Computed values

[DFT-LDA] Zn₇S₄Se₃ [Cm, monoclinic], Cd replacing Zn (site 4 of 7), 1 of 14 replaced (remark: doubtful: it includes the strain energy of another functional's geometry): energy of substitution = 0.62 eV
[r²SCAN] 1T-ZrTe2 [P-3m1], Fe substituting for Zr, 1 in 9 (remark: doubtful: it includes the strain energy of another functional's geometry): energy of substitution = 3.74 eV
[r²SCAN+D3(BJ)-ATM] rubidium lanthanum molybdenum oxide RbLaMo₂O₈ [P4/nnc, tetragonal], Ca replacing Rb, 1 of 4 replaced: energy of substitution = -0.75 eV
[HSE] calcium gallium oxide Ca₂Ga₂O₅ [Ima2, orthorhombic], Se replacing O (6-fold site), 1 of 20 replaced: energy of substitution = 4.74 eV
[r²SCAN+SOC] cadmium mercury selenide Cd₆HgSe₇ [R3m, rhombohedral], Mg replacing Cd (site 4 of 6), 1 of 18 replaced (remark: doubtful: it includes the strain energy of another functional's geometry): energy of substitution = -1.39 eV
[r²SCAN] ordered Sc₀.₅Al₀.₅N [Pm, monoclinic], P replacing N (site 3 of 6), 1 of 12 replaced: energy of substitution = 4.45 eV
[PET-OMat-S+D3(BJ) (machine-learned potential)] Sn2S3Se [P3m1], Al substituting for Sn (next to 6 S), 1 in 8: energy of substitution = -0.67 eV
[HSE] copper zinc tin sulfide Cu₂ZnSnS₄ [P4̄2c, tetragonal], Ge replacing Sn, 1 of 4 replaced: energy of substitution = 0.09 eV